DFT results

Crystal, Case, Theory, Remark, Result
"an extra Ag atom in amorphous SiO2 of ordinary density, built by bond switching", "charge -1, Fermi level at mid-gap, mean over cells' lowest sites", PBEsol on r2SCAN geometries, not checked against measurements; the glass is a bond-switching model, solution energy referenced to bulk Ag 4.03 eV; solution energy relative to a free silver atom 0.94 eV
the reaction H2* → 2 H* on Ir(211) precovered with 2.2 hfac per nm², "1.82 nm² cell, hfac: hexafluoroacetylacetonate", harmonic transition-state theory on RPBE//rev-vdW-DF2, it may split as it lands; the saddle is mainly another motion than the bond's breaking, log10 k_fwd (s⁻¹) at 200 °C 11.2; log10 k_fwd (s⁻¹) at 300 °C 11.5; log10 k_fwd (s⁻¹) at 400 °C 11.8
monoclinic HfO2, "defect pair of titanium replacing hafnium and a missing oxygen atom (TiHf–VO), oxygen site having 3 hafnium neighbours, mean distance 2.08 Å, excess of spin-up over spin-down worth 1 μB at charge +1 and 2 μB at charge 0", r²SCAN, the spin is unsure, ΔQ (+1/0) 2.19 amu^½ Å; ΔR_max between charge states +1 and 0 0.14 Å
(01-12) surface of InF3, "ligand transfer F* + GaCl3 → Cl* + GaFCl2, which hands Cl to a top In atom (originally bonded to 6 F), cell area 1.17 nm²", RPBE//r2SCAN+rVV10, r2SCAN+rVV10 missed its lab check on barriers; a higher saddle may lie on the way; a more strongly bound state lies off this path, "maximum energy climb along the path through desorption, from any state to a later one 1.09 eV"